Simulation summary

Crystal & Symmetry & Case & Theory & Result \\
\hline
(100) TaNb6Mo2 surface & C2/m & 4.9 Å slab & PBEsol & vacuum work function 3.64 eV \\
(10-10) LaRuIn surface & P-62m & 12.9 Å slab & r2SCAN & calculated band gap 0.00 eV \\